Calculations on a top Ga atom (originally bonded to 6 F) carrying 2 HCOO (the surface has 2 F fewer) on GaF3(01-12) (6-fold coordinated site) (2.01 nm^2 surface supercell) with r²SCAN+rVV10 (remark: a state may be metastable) yield a Bader charge q of the gallium atom of 2.19 e, a total Bader charge on the ligands of -1.22 e, an outward relaxation of the Ga atom of -0.06 angstrom, a bond length from the Ga atom to its nearest bonded surface atom of 1.86 angstrom and a number of remaining Ga–surface bonds of 4.
With hybrid DFT (HSE06), we obtain for Ga_Mo defect in a free-standing 2H-MoTe2 monolayer (remark: such sites, shapes and spins missed their lab check) a Bader charge on Ga (q = -1) of 0.76 e, a d_min(Ga–Te) in charge state -2 of 2.67 angstrom and a Bader charge on Ga (q = -2) of 0.77 e.